DFT results

| crystal | symmetry | functional | volume [A^3/atom] |
|---|---|---|---|
| OsP4 | C2221 | PBEsol | 15.4 |